Computed values

Q: What does r2SCAN+U give for monoclinic magnesium manganese oxide Mg2Mn3O8 (C2/m)?
A: The G is 51 GPa and the tensile modulus is 136 GPa.

Task: estimate the r2SCAN+rVV10 result for trigonal calcium cadmium arsenide CaCd2As2 (P-3m1).
Answer: mass density 5.78 g/cc, ΔE vs. competing phases -87 meV per atom and cohesive energy 2.94 eV atom⁻¹
When it is measured, the density is 5.74 g/cm³ (CaAl2Si2 type, X-ray density, X-ray diffraction).